When an In vacancy defect (VIn) in tetragonal AgInS4Zn2 (space group I-42m, #121) (growth conditions giving the lowest defect formation energy) is calculated with r2SCAN with HSE06 band edges (remark: further charges may be stable), the defect formation energy E^f for a mid-gap Fermi level is 2.43 eV. When the S self-interstitial (S_i) in orthorhombic CdHg3S4 (space group Pmn2_1, #31) (growth conditions giving the lowest defect formation energy) is calculated with r2SCAN+rVV10 with HSE06 band edges (remark: further charges may be stable), the defect formation energy E^f for a mid-gap Fermi level is 0.98 eV. We ran r2SCAN with HSE06 band edges on C on N's site in Ba3Ca2Si2N6 (space group C2/c) (site 8f at 0.21 0.09 0.45, in the growth that favours it most) and found that its defect formation energy E^f for a mid-gap Fermi level is 1.87 eV. We ran r2SCAN with HSE06 band edges on S vacancy in Mg2SnS4 (space group Pnma) (site 8d at 0.17 0.5 0.24, in the growth that favours it most) (remark: further charges may be stable) and found that its defect formation energy E^f for a mid-gap Fermi level is 1.24 eV.